{"formula": "ordered Ga0.2Al0.8P", "sg": "R3m", "xc": "GFN1-xTB (tight binding)", "volume [Å³ per atom]": 21.6}
{"formula": "Al1 Au1 Cs2 I6", "sg": "P4/mmm", "xc": "PBE", "remark": "doubtful", "density of states within about 0.2 eV of the Fermi level [states/eV per atom]": 0.097}